Calculated properties

formula, space group, system, method, remark, result
Ta3VO10, Pm, on the lattice of Ta3NbO10, DFT-LDA, -, CBM effective mass 1.99 m_0
Ga4Te2SeS, -, sheet, HSE06@PBE, doubtful, ionization potential (IP) 5.41 eV
Al4Se3S, P3m1, -, PBE+D3(BJ), -, hole effective mass (harmonic mean over directions) 0.462 m_0; polycrystalline shear modulus in the Voigt-Reuss-Hill approximation 19.07 GPa; E_Hill 47.58 GPa; stiffness matrix element C11 97.01 GPa; stiffness matrix element C12 26.31 GPa
Bi2Te2Se, -, "sheet, +2.4% in-plane biaxial strain", PBE+D3, without LO-TO splitting, maximum zone-center phonon frequency (no LO-TO splitting) 146 cm⁻¹